Computed values

According to PBEsol, CaPbTi2O6 in Pmm2 has a longest distance from O to its first shell of neighbours of 2.002 Å.
At the r2SCAN level, the indium copper oxide InCuO in C2/c (under 2.5 GPa pressure) shows a longest distance from O to its first shell of neighbours of 1.821 Å and a change in volume of -4.778 %.
According to PBEsol, the barium strontium titanium oxide Ba2SrTi3O9 in Amm2 ((001)-plane biaxial strain: -1.5%) has a longest distance from O to its first shell of neighbours of 2.105 Å and a strain normal to the (001) plane of 0.947 %.
According to PBEsol, Li2TaNbO6 in C2 (+0.5% uniaxial strain along [001]) has a longest distance from O to its first shell of neighbours of 2.094 Å and a mean transverse strain of 0.013 %.
According to PBE, the scandium indium gallium oxide ScInGa2O6 in Cm ((001)-plane biaxial strain: -1%) has a longest distance from O to its first shell of neighbours of 2.208 Å and a strain normal to the (001) plane of 0.786 %.
According to r2SCAN, TiGeSi2O8 in Immm (-1% biaxial strain in the (100) plane) has a longest distance from O to its first shell of neighbours of 1.935 Å and a strain normal to the (100) plane of 0.648 %.
According to PBE, the iron tungsten molybdenum oxide Fe2WMoO8 in P2 ((010)-plane biaxial strain: -1.6%) has a longest distance from O to its first shell of neighbours of 2.161 Å and a strain normal to the (010) plane of 1.688 %.
According to PBEsol, the barium calcium titanium oxide BaCaTi2O6 in Imm2 ((001)-plane biaxial strain: -2%) has a longest distance from O to its first shell of neighbours of 1.933 Å and a strain normal to the (001) plane of 1.576 %.
At the PBE level, the magnesium zinc oxide Mg3Zn5O8 in Imm2 shows a longest distance from O to its first shell of neighbours of 2.058 Å.
According to PBEsol, the scandium aluminum oxide ScAlO3 in C2/m (under uniaxial strain of -2.25% in the [100] direction) has a longest distance from O to its first shell of neighbours of 1.793 Å and a mean transverse strain of 0.581 %.
At the LDA level, the copper indium aluminum oxide Cu2InAlO4 in C2/m (under uniaxial strain of +1.6% in the [010] direction) shows a longest distance from O to its first shell of neighbours of 2.161 Å and a mean transverse strain of -0.343 %.
At the PBEsol level, the magnesium gallium aluminum oxide Mg2GaAl3O8 in Cm (under uniaxial strain of +1.2% in the [010] direction) shows a longest distance from O to its first shell of neighbours of 2.042 Å and a mean transverse strain of -0.438 %.
At the PBE level, the silver iron oxide AgFeO2 in Cmcm shows a longest distance from O to its first shell of neighbours of 2.103 Å.
According to PBEsol, the iron nickel oxide Fe3NiO4 in Pmmm ((001)-plane biaxial strain: +2%) has a longest distance from O to its first shell of neighbours of 2.157 Å and a strain normal to the (001) plane of -3.622 %.
According to PBE+D3(BJ), CdSn5O6 in Cm (-0.75% uniaxial strain along [100]) has a longest distance from O to its first shell of neighbours of 2.336 Å and a mean transverse strain of 0.103 %.
According to PBEsol, polar orthorhombic ZrO2 ((001)-plane biaxial strain: -0.5%) has a longest distance from O to its first shell of neighbours of 2.242 Å and a strain normal to the (001) plane of 0.343 %.